Relaxed structures from a DFT study of interstitial H near the interface of Al2O3 on In0.5Ga0.5As(110)

They can include metastable forms and reference structures, such as a clean host or a free molecule. Learned potentials proposed many of the starting structures, and made any amorphous part.

A periodic cell (Al60As54Ga30H4In24O90), relaxed in r2SCAN:
262
Lattice="11.849 0 0 0 12.4576 0 0.4713 -0.3127 30.4117" pbc="T T T"
As 1.846 4.338 0.13
As 1.723 8.347 0.163
As 7.39 8.424 0.172
Ga 9.386 2.326 0.384
As 7.667 4.245 0.419
Ga 3.253 6.383 0.501
As 2.125 0.232 0.594
Ga 3.39 2.543 0.579
Ga 8.806 6.497 0.57
As 8.005 0.036 0.658
Ga 8.994 10.18 0.655
Ga 2.858 10.357 0.827
H 8.877 0.225 1.879
In 0.391 4.257 2.326
In 0.223 0.12 2.445
As 10.469 6.274 2.438
In 0.319 8.302 2.386
In 6.125 0.036 2.523
In 6.16 8.329 2.478
As 10.575 10.386 2.544
As 4.662 2.194 2.647
As 10.558 2.246 2.594
In 6.203 4.317 2.588
As 4.524 6.309 2.633
As 4.551 10.415 2.61
As 1.825 0.068 4.59
As 7.759 0.065 4.609
Ga 3.166 2.172 4.639
Ga 9.142 2.155 4.631
As 1.812 4.247 4.568
Ga 9.171 6.303 4.578
As 1.802 8.341 4.577
As 7.776 8.372 4.559
Ga 3.152 10.421 4.647
Ga 9.146 10.444 4.589
As 7.796 4.237 4.652
Ga 3.207 6.299 4.678
In 6.171 8.347 6.647
In 0.204 0.058 6.67
In 6.147 0.053 6.688
As 4.542 2.129 6.714
As 10.463 2.127 6.729
In 0.217 4.198 6.652
In 6.151 4.206 6.704
As 4.558 6.281 6.731
As 10.474 6.278 6.687
In 0.209 8.358 6.653
As 4.553 10.424 6.681
As 10.465 10.437 6.681
As 1.789 8.341 8.742
Ga 3.163 10.409 8.732
Ga 9.09 10.422 8.748
As 1.804 0.035 8.752
As 7.721 0.039 8.791
Ga 3.156 2.122 8.791
Ga 9.089 2.111 8.8
As 1.787 4.191 8.761
As 7.731 4.182 8.798
Ga 3.158 6.266 8.768
Ga 9.103 6.259 8.769
As 7.74 8.336 8.751
In 0.185 0.022 10.838
As 4.523 6.234 10.816
In 0.191 8.326 10.832
In 6.125 8.301 10.825
As 4.546 10.39 10.763
As 10.426 10.402 10.822
In 6.1 0.033 10.87
As 4.502 2.097 10.883
As 10.431 2.097 10.886
In 0.2 4.159 10.864
In 6.12 4.16 10.878
As 10.445 6.237 10.865
Ga 3.207 10.371 12.828
Ga 8.974 10.394 12.843
As 1.81 -0.034 12.899
As 1.809 4.141 12.941
Ga 3.167 6.22 12.873
Ga 9.058 6.222 12.944
As 1.81 8.306 12.885
As 7.669 8.277 12.935
As 7.647 0.032 12.978
Ga 3.164 2.058 13.001
Ga 9.032 2.078 12.964
As 7.663 4.16 12.998
As 4.614 10.42 14.835
In 11.9 -0.085 14.856
In 12.005 8.357 14.933
As 10.312 10.319 14.863
As 10.476 2.059 14.98
In 12.063 4.119 15.025
As 4.426 6.2 14.983
As 10.476 6.211 14.989
In 6.054 8.253 15.032
As 4.482 2.035 15.148
In 6.048 4.117 15.112
In 6.252 0.024 15.264
Ga 2.646 6.463 16.696
Ga 3.087 10.358 16.728
As 1.639 -0.079 16.914
Ga 8.949 10.25 16.937
Ga 2.817 2.042 17.034
As 7.949 3.852 16.965
Ga 9.044 6.047 17.003
As 1.452 8.527 17.134
As 7.586 8.095 17.176
Ga 9.629 1.764 17.34
As 1.515 4.271 17.295
As 7.832 -0.032 17.387
H 4.083 10.522 17.946
H 7.144 4.043 18.23
O 3.594 6.623 18.342
O 10.297 9.982 18.349
O 10.834 2.803 18.449
O 9.99 5.533 18.83
O 3.385 1.442 18.9
O 10.46 0.48 19.044
Al 11.367 4.432 19.073
O 5.026 4.049 19.151
Al 2.091 0.118 19.3
Al 10.955 11.336 19.273
Al 3.845 5.274 19.421
O 5.168 9.003 19.549
Al 3.844 7.843 19.592
Al 7.021 8.438 19.659
O 0.781 11.164 19.747
O 8.725 7.627 19.817
Al 9.706 9.084 19.782
O 8.032 9.858 19.841
Al 11.153 1.814 19.999
Al 4.045 2.658 19.997
O 6.265 11.57 20.119
O 2.794 4.071 20.193
Al 8.991 6.002 20.222
O 3.192 11.246 20.245
O 1.096 1.338 20.284
Al 4.862 10.589 20.314
O 5.914 2.234 20.403
Al 6.256 3.955 20.444
O 0.721 5.701 20.384
O 2.271 8.367 20.355
O 7.357 5.337 20.542
O 4.532 6.513 20.535
Al 1.866 10.11 20.609
O 10.995 3.598 20.709
O 11.209 8.491 20.73
O 10.071 10.75 20.833
Al 6.276 0.641 20.908
Al 0.767 7.388 20.904
Al 8.101 11.179 20.94
O 8.016 0.498 21.208
O 6.718 7.927 21.44
Al 1.673 4.594 21.453
Al 5.932 6.302 21.629
O 10.585 1.188 21.72
O 3.57 2.161 21.696
Al 1.891 1.747 21.807
O 9.842 5.931 21.817
O 5.421 4.497 21.909
O 5.075 0.309 22.111
Al 11.139 9.94 22.056
O 4.966 10.06 22.061
Al 10.257 4.207 22.198
O 1.118 9.908 22.195
Al 8.915 1.418 22.354
O 1.175 3.184 22.48
O 8.83 3.192 22.618
Al 6.48 9.251 22.612
O 7.727 10.548 22.589
O 2.619 5.422 22.686
O 0.544 7.072 22.701
O 1.398 0.475 22.928
Al 11.479 0.413 23.024
Al 4.848 1.927 23.028
Al 10.6 7.174 22.952
O 5.181 6.543 23.196
O 10.328 8.89 23.239
Al 4.625 11.442 23.164
Al 4.309 4.967 23.349
O 6.59 2.044 23.367
O 11.005 11.26 23.375
O 11.196 4.372 23.647
O 2.864 8.177 23.83
Al 1.931 9.684 23.803
O 8.898 0.486 23.898
Al 1.935 6.599 23.88
O 3.013 11.079 23.856
Al 7.585 3.305 24.028
O 4.312 3.366 24.105
Al 0.562 2.969 24.237
O 6.104 8.664 24.219
O 6.006 11.492 24.244
O 11.239 1.577 24.336
Al 7.778 11.533 24.27
O 4.141 0.82 24.373
Al 4.477 7.593 24.399
Al 2.365 0.294 24.511
O 10.067 6.635 24.533
O 6.869 4.693 24.682
Al 10.653 10.078 24.672
O 2.027 2.082 24.899
O 3.544 5.962 24.889
O 0.542 9.563 24.906
O 8.865 10.326 25.097
Al 9.718 1.42 25.209
Al 11.209 5.28 25.184
O 0.875 6.33 25.344
O 8.731 2.871 25.365
Al 3.641 2.566 25.536
Al 5.49 0.184 25.554
O 12.069 3.793 25.781
Al 6.507 8.329 25.897
O 7.283 0.074 26
O 1.898 -0.265 26.111
O 7.487 6.875 26.109
Al 9.23 6.938 26.054
O 4.843 7.907 26.166
Al 6.769 5.188 26.326
O 2.555 9.374 26.465
O 4.634 11.332 26.453
O 4.864 1.637 26.578
Al 3.729 5.438 26.585
O 10.868 10.411 26.629
O 2.938 3.839 26.675
O 10.178 5.611 26.68
Al 0.77 9.666 26.718
Al 8.785 9.985 26.839
O 9.882 1.324 26.949
O 6.983 9.641 26.975
O 5.287 5.234 27.132
Al 1.14 6.638 27.098
O 9.428 8.316 27.149
Al 8.794 2.916 27.188
Al 1.261 3.591 27.178
Al 2.993 11.037 27.166
O 2.846 6.752 27.441
Al 3.644 8.35 27.381
O 12.099 8.076 27.525
O 7.58 4.187 27.552
Al 7.716 0.195 27.718
Al 5.638 10.579 27.709
Al 1.34 0.243 27.867
O 0.858 2.039 27.871
O 0.659 5.14 27.935
O 1.303 10.82 28.009
O 8.898 11.339 27.987
Al 4.741 0.968 28.242
O 7.723 1.861 28.228
O 10.232 3.456 28.187
O 3.154 0.168 28.277
Al 10.757 5.106 28.264
Al 10.702 11.103 28.31
Al 10.965 1.779 28.415
O 4.33 9.639 28.37
O 6.1 12.144 28.429
Al 10.61 8.112 28.531
O 11.522 0.106 28.67
Al 6.735 3.205 28.918
O 5.188 2.301 29.344
O 10.411 6.5 29.277
O 10.573 9.667 29.361
H 4.849 6.118 29.814

A periodic cell (Al120As108Ga60H9In48O180, charge +1), relaxed in HSE06:
525
Lattice="11.849 12.4576 0 -11.849 12.4576 0 0.4713 -0.3127 30.4117" pbc="T T T"
As 1.657 4.145 0.15
As 1.635 8.225 0.191
As -4.48 8.255 0.172
As 7.364 8.255 0.178
As 1.642 16.525 0.168
As 1.63 12.411 0.316
As -10.22 12.488 0.318
As -4.035 16.588 0.428
As 7.829 16.588 0.431
Ga 3.113 6.198 0.489
Ga 3.227 18.399 0.511
Ga -2.764 14.358 0.639
Ga 9.093 14.355 0.64
As 1.915 20.673 0.609
Ga -2.935 6.449 0.656
Ga -2.892 10.019 0.719
Ga 8.943 10.023 0.712
Ga -2.957 18.899 0.654
Ga 2.746 10.281 0.831
As -4.087 12.275 0.833
As 7.764 12.275 0.835
Ga -9.011 10.485 0.906
Ga 2.776 14.495 0.891
Ga -9.056 14.599 0.879
H -3.251 12.286 2.1
H 8.585 12.292 2.111
In 0.246 4.138 2.367
In 0.292 8.216 2.444
In 0.244 16.568 2.4
In -5.743 8.203 2.465
In 6.074 8.209 2.475
In 0.181 12.349 2.507
In -11.657 12.376 2.529
In -5.715 16.63 2.508
In 6.165 16.591 2.517
As -1.34 2.038 2.626
As -1.395 6.199 2.557
As 4.454 6.167 2.584
As -1.386 10.234 2.638
As 4.425 10.253 2.614
As -1.347 14.48 2.626
As -7.365 14.578 2.638
As 4.483 14.564 2.634
As -1.42 18.619 2.561
As 4.489 18.604 2.613
In 0.184 20.671 2.63
As -1.403 22.731 2.635
As -7.379 10.271 2.675
In -5.954 12.422 2.726
In 5.864 12.385 2.706
As 1.706 4.12 4.585
Ga -2.79 6.182 4.638
As -4.202 8.236 4.596
As 1.749 8.216 4.624
As 7.644 8.238 4.591
As -10.107 12.403 4.647
As 1.738 12.39 4.629
As -4.179 16.556 4.628
As 1.709 16.562 4.601
As 7.688 16.556 4.636
Ga 3.143 6.153 4.665
Ga -8.766 10.318 4.739
Ga -2.832 10.308 4.661
Ga 3.086 10.298 4.7
Ga 9 10.312 4.672
As -4.215 12.403 4.69
As 7.615 12.4 4.677
Ga -8.766 14.518 4.708
Ga -2.822 14.479 4.657
Ga 3.085 14.493 4.708
Ga 9.027 14.466 4.655
Ga -2.814 18.633 4.654
Ga 3.14 18.587 4.685
As 1.77 20.671 4.689
As -1.463 2.016 6.723
In 0.129 4.096 6.681
As -1.462 6.171 6.723
As 4.476 6.161 6.733
In -5.775 8.232 6.702
In 0.129 8.244 6.68
In 6.07 8.234 6.7
As -7.357 10.32 6.748
As -1.461 10.328 6.711
As 4.482 10.318 6.728
In -11.715 12.406 6.719
In 0.139 12.402 6.705
As -1.461 14.471 6.723
In 6.082 16.544 6.724
In -5.775 16.552 6.723
In 0.125 16.551 6.696
As -1.465 18.626 6.727
As 4.483 18.614 6.741
In 0.121 20.701 6.729
As -1.462 22.788 6.714
In -5.785 12.416 6.79
In 6.058 12.407 6.788
As -7.388 14.487 6.764
As 4.462 14.483 6.764
As 1.7 4.098 8.782
Ga -2.823 6.168 8.809
Ga 3.075 6.17 8.776
As -4.184 8.245 8.781
As 1.71 8.25 8.764
As 7.662 8.245 8.779
Ga -8.761 10.322 8.788
Ga -2.826 10.33 8.781
Ga 3.088 10.318 8.773
Ga 9.018 10.329 8.785
As -10.129 12.401 8.795
As -4.191 12.409 8.849
As 1.72 12.399 8.788
As 7.656 12.408 8.846
Ga -8.775 14.488 8.833
Ga -2.821 14.478 8.81
Ga 3.076 14.484 8.833
Ga 9.028 14.476 8.812
As -4.192 16.547 8.807
As 7.66 16.547 8.81
As 1.703 16.554 8.789
Ga -2.828 18.625 8.813
Ga 3.077 18.624 8.784
As 1.716 20.707 8.791
As 4.464 6.168 10.813
As -7.359 10.326 10.808
As -1.479 10.333 10.844
As 4.486 10.326 10.799
As 4.468 18.625 10.818
As -1.481 22.791 10.846
In 0.13 -0.051 10.882
As -1.47 2.026 10.889
In 0.134 4.09 10.893
As -1.46 6.171 10.887
In -5.79 8.236 10.855
In 6.056 8.236 10.853
In 0.129 8.259 10.859
In -5.808 12.427 10.92
In 0.132 12.406 10.876
In 6.039 12.424 10.918
As -7.409 14.486 10.908
As -1.469 14.483 10.886
As 4.44 14.485 10.909
In -5.799 16.549 10.883
In 0.133 16.547 10.897
In 6.052 16.546 10.887
As -1.461 18.628 10.889
In 0.126 20.717 10.879
Ga 3.11 6.177 12.868
As 1.756 8.262 12.903
Ga -8.687 10.326 12.875
Ga 3.161 10.325 12.869
Ga -2.935 10.352 12.852
Ga 8.912 10.353 12.853
As -10.098 12.372 12.941
As 1.751 12.373 12.939
Ga -2.869 14.488 12.95
Ga 3.112 18.633 12.873
As 1.759 20.719 12.915
As 1.763 4.096 12.951
Ga -2.852 6.17 12.953
As -4.238 8.23 12.957
As 7.609 8.23 12.955
As -4.263 12.446 13.019
As 7.584 12.446 13.019
Ga -8.74 14.46 13.019
Ga 3.11 14.459 13.021
Ga 8.98 14.487 12.956
As -4.245 16.568 12.991
As 1.765 16.553 12.953
As 7.605 16.567 12.995
Ga -2.855 18.629 12.953
In 0.095 8.326 14.932
As -1.58 10.294 14.86
As -7.266 10.397 14.885
As 4.58 10.398 14.881
In -0.001 12.348 14.882
In 11.846 12.349 14.883
As -1.39 14.515 14.941
In 0.093 20.786 14.94
As -1.581 22.752 14.861
As -1.391 2.057 14.95
In 0.191 4.109 15.034
As -1.417 6.177 14.989
As 4.376 6.172 14.979
In -5.848 8.218 15.044
In 6 8.221 15.043
In 0.191 16.568 15.033
As -1.417 18.636 14.988
As 4.376 18.627 14.984
In 5.992 16.549 15.092
In -5.863 16.55 15.084
As -7.396 14.46 15.151
As 4.453 14.461 15.154
In -5.615 12.458 15.315
In 6.232 12.458 15.316
Ga 2.604 6.453 16.694
Ga -8.832 10.302 16.741
Ga 3.014 10.299 16.737
Ga 2.603 18.913 16.699
Ga -2.918 10.279 16.933
Ga 8.929 10.282 16.934
As -10.228 12.369 16.917
As 1.619 12.367 16.92
As -3.964 16.338 16.942
Ga -2.839 6.054 17.001
Ga -9.049 14.493 17.02
Ga 2.801 14.488 17.023
As 7.891 16.334 16.951
Ga -2.842 18.514 16.995
As 1.366 8.482 17.14
As 1.367 20.943 17.147
As -4.28 8.091 17.17
As 7.568 8.093 17.17
Ga -2.333 14.3 17.22
Ga 9.53 14.292 17.239
As 1.48 4.254 17.323
As 1.477 16.71 17.326
As -4.031 12.462 17.441
As 7.816 12.463 17.442
H -7.885 10.407 18.012
H 3.964 10.401 18.007
H -4.734 16.444 18.24
H 7.115 16.448 18.244
O 3.578 6.636 18.332
O -1.522 9.97 18.298
O 3.578 19.093 18.334
O -1.522 22.434 18.298
O -1.092 2.792 18.435
O -1.103 15.235 18.427
O -1.897 5.535 18.843
O -1.9 17.986 18.836
O -8.459 13.91 18.896
O 3.391 13.907 18.899
Al -0.564 16.842 19.036
Al -0.554 4.4 19.055
O -1.396 12.899 19.077
O 10.455 12.911 19.066
O -6.874 16.517 19.14
O 4.975 16.517 19.142
Al -0.865 11.319 19.218
Al 10.98 11.327 19.218
Al -9.757 12.596 19.284
Al 2.094 12.59 19.287
Al 3.788 5.281 19.405
Al 3.786 17.738 19.408
Al 3.857 7.845 19.576
Al -4.816 8.44 19.617
Al 7.034 8.439 19.619
O -6.69 9.024 19.585
O 5.16 9.021 19.585
Al 3.857 20.304 19.577
Al -2.118 9.093 19.735
O -3.807 9.866 19.694
O 8.042 9.866 19.696
O 0.795 11.163 19.73
Al -2.118 21.553 19.733
O 0.792 23.629 19.73
Al -0.704 1.801 19.947
O -3.097 7.652 19.873
Al -0.704 14.25 19.944
O -3.094 20.109 19.868
Al -7.834 15.137 19.991
Al 4.014 15.135 19.994
O -5.587 11.563 20.07
O 6.261 11.561 20.073
O 2.775 4.081 20.234
Al -2.857 6.019 20.249
O 2.776 16.535 20.235
Al -2.856 18.476 20.242
O 1.092 1.359 20.262
Al -6.999 10.613 20.331
Al 4.851 10.608 20.334
O -8.653 11.282 20.256
O 3.197 11.275 20.256
O 1.093 13.809 20.265
O 0.721 5.711 20.428
O 2.295 8.364 20.35
O -5.92 14.754 20.418
O 5.927 14.751 20.42
Al -5.619 16.47 20.399
Al 6.23 16.468 20.4
O 0.734 18.179 20.436
O 2.297 20.83 20.351
O -4.51 5.376 20.537
O 4.52 6.497 20.519
Al 1.887 10.102 20.541
O -4.508 17.834 20.534
O 4.516 18.955 20.523
Al 1.886 22.567 20.538
O -0.924 3.598 20.714
O -0.574 8.524 20.683
O -0.915 16.053 20.702
O -0.576 20.984 20.684
O -1.785 10.716 20.776
O 10.063 10.724 20.775
Al -3.753 11.194 20.768
Al 8.092 11.193 20.771
Al -5.536 13.13 20.759
Al 6.308 13.127 20.764
Al 0.789 7.393 20.907
Al 0.793 19.859 20.909
O -3.809 12.975 21.118
O 8.035 12.975 21.12
O -5.16 7.941 21.391
O 6.693 7.941 21.393
Al 1.657 4.617 21.49
Al 1.659 17.076 21.49
Al 5.93 6.318 21.604
Al 5.931 18.773 21.602
O -1.184 13.66 21.699
O 10.659 13.658 21.694
O -8.312 14.594 21.672
O 3.537 14.593 21.677
Al 1.843 1.787 21.784
Al 1.844 14.242 21.787
O -2.025 5.923 21.866
O -6.411 16.957 21.919
O 5.437 16.955 21.919
O -2.02 18.38 21.857
Al -0.674 9.935 21.981
Al -0.676 22.397 21.98
O -6.876 10.188 22.107
O 4.971 10.181 22.108
O -6.606 12.871 22.082
O 5.235 12.866 22.083
Al -1.637 4.19 22.229
O 1.183 9.955 22.156
Al -2.841 13.861 22.233
Al 9.003 13.863 22.233
Al -1.63 16.646 22.218
O 1.18 22.415 22.153
O -4.101 10.482 22.4
O 7.747 10.48 22.403
O 1.13 3.201 22.515
Al 6.447 9.249 22.548
Al -5.401 9.253 22.54
O 1.131 15.658 22.516
O -3.104 15.596 22.603
O 8.738 15.596 22.61
O 2.615 5.434 22.723
O 0.567 7.081 22.719
O 2.616 17.89 22.728
O 0.569 19.548 22.723
Al -1.222 7.146 22.996
O -10.445 12.962 22.953
O 1.407 12.964 22.965
Al -7.036 14.43 22.987
Al 4.811 14.424 22.994
Al -1.223 19.607 22.986
Al -0.388 12.875 23.059
Al 11.459 12.877 23.055
O 5.186 6.588 23.171
O -1.429 8.873 23.195
Al -7.093 11.608 23.239
Al 4.751 11.601 23.239
O 5.189 19.04 23.172
O -1.432 21.333 23.194
Al 4.311 5.026 23.333
O -0.816 11.237 23.298
O 11.038 11.238 23.3
Al 4.313 17.479 23.333
O -0.722 4.377 23.713
Al 1.956 9.661 23.719
O -2.916 12.892 23.715
O 8.932 12.893 23.714
O -0.721 16.836 23.707
Al 1.953 22.12 23.713
O 2.881 8.179 23.834
O 2.885 20.642 23.829
Al 1.956 6.617 23.915
O -5.403 14.431 23.886
O 6.439 14.421 23.891
Al 1.958 19.079 23.911
Al -3.9 11.383 23.95
Al 7.945 11.388 23.951
O -7.579 15.87 24.041
O 4.267 15.87 24.045
O -8.66 10.902 24.125
O 3.197 10.895 24.133
Al -4.248 15.76 24.103
Al 7.588 15.752 24.112
O -5.719 8.728 24.171
O 6.128 8.725 24.18
O -5.598 11.692 24.199
O 6.245 11.683 24.197
O -7.765 13.192 24.154
O 4.082 13.191 24.163
Al 0.461 2.989 24.289
Al 0.461 15.448 24.287
O -0.673 1.554 24.368
Al 4.517 7.644 24.399
O -0.672 14.012 24.371
Al 4.521 20.103 24.39
Al -9.508 13.019 24.47
Al 2.34 13.026 24.486
O -1.731 6.699 24.615
Al -1.136 10.039 24.602
O -1.738 19.153 24.603
Al -1.137 22.497 24.6
O -4.918 17.206 24.656
O 6.913 17.196 24.668
O 3.59 6.024 24.908
O 0.691 9.69 24.917
O 3.585 18.491 24.915
O 0.69 22.138 24.917
O 2.055 2.232 24.956
O -2.988 10.278 24.96
O 8.867 10.287 24.957
O 2.054 14.698 24.968
Al -2.345 13.738 25.223
Al 9.503 13.738 25.221
Al -0.626 17.79 25.242
Al -0.62 5.33 25.252
Al 5.993 13.127 25.268
Al -5.833 13.151 25.252
O -3.031 15.374 25.347
O 0.899 6.391 25.389
O 8.814 15.371 25.35
O 0.895 18.857 25.384
Al -8.163 15.24 25.569
Al 3.69 15.246 25.576
O 0.236 3.836 25.847
O 0.234 16.302 25.843
Al -5.293 8.498 25.883
Al 6.541 8.498 25.896
Al -8.542 11.026 25.96
Al 3.315 11.026 25.967
O -9.81 12.255 26.025
O 2.054 12.263 26.041
O -4.136 12.935 25.957
O 7.706 12.924 25.956
O -4.328 7.002 26.064
Al -2.579 7.021 26.145
O -7.026 8.161 26.108
O 4.811 8.167 26.12
O -4.338 19.458 26.068
Al -2.591 19.475 26.129
O -6.938 11.43 26.311
O 4.917 11.467 26.313
O -6.843 14.248 26.332
O 5.006 14.259 26.341
Al -5.009 17.756 26.286
Al 6.84 17.762 26.293
O -1.082 10.312 26.379
O -1.079 22.761 26.383
Al 3.774 5.608 26.636
Al 3.775 18.077 26.642
O 2.988 3.982 26.73
O 2.99 16.451 26.735
O -1.651 18.11 26.747
O -1.657 5.638 26.75
O 2.516 9.711 26.822
Al 0.651 9.945 26.768
Al -2.872 10.09 26.782
Al 8.97 10.097 26.772
O 2.514 22.162 26.817
Al 0.651 22.401 26.767
O -4.719 9.802 26.918
O 7.128 9.811 26.913
O -1.769 13.87 26.874
O 10.08 13.862 26.872
O 5.363 5.425 27.073
Al 1.177 6.812 27.133
O 5.364 17.911 27.086
Al 1.172 19.266 27.118
Al 1.317 3.666 27.236
Al -2.878 15.493 27.151
Al 8.973 15.499 27.15
Al 1.316 16.122 27.226
O -2.403 8.359 27.272
O -2.411 20.818 27.252
O 2.893 6.96 27.429
Al 3.731 8.563 27.508
O -4.131 16.748 27.482
O 7.717 16.751 27.487
O 2.886 19.43 27.452
Al 3.748 21.023 27.474
O 0.3 8.271 27.578
O 0.313 20.726 27.616
Al -6.104 10.712 27.683
Al 5.749 10.727 27.683
Al -3.943 12.787 27.718
Al 7.911 12.791 27.716
O 0.937 1.974 27.809
Al -10.098 12.782 27.785
Al 1.757 12.782 27.811
O 0.939 14.439 27.816
O 0.739 5.263 27.94
O 0.744 17.722 27.943
O -2.785 11.461 27.971
O 0.497 11.463 27.954
O 9.066 11.458 27.97
O 0.505 23.911 27.957
Al -6.899 13.646 28.072
Al 4.955 13.662 28.082
Al -0.77 1.85 28.229
O -8.471 12.995 28.241
Al -0.769 14.311 28.23
O -1.453 3.498 28.304
Al -0.996 5.2 28.333
O -5.577 12.314 28.289
O 6.277 12.326 28.296
O 3.382 13.022 28.262
O -3.813 14.432 28.274
O 8.043 14.434 28.273
O -1.453 15.961 28.303
Al -0.996 17.661 28.329
O -7.121 9.556 28.48
O 4.738 9.57 28.473
Al -1.188 8.245 28.605
Al -1.222 20.702 28.589
Al -1.132 11.476 28.765
Al 10.718 11.472 28.76
Al -4.908 15.757 28.85
Al 6.955 15.758 28.857
O -6.424 14.999 29.023
O 5.432 15.017 29.028
O -1.34 6.595 29.337
O -1.326 19.059 29.337
O -1.272 9.807 29.472
O -1.154 13.163 29.49
O 10.703 13.155 29.487
O -1.265 22.256 29.469
H 4.679 18.291 29.722
H 4.66 5.889 29.753
H 1.466 20.53 29.832
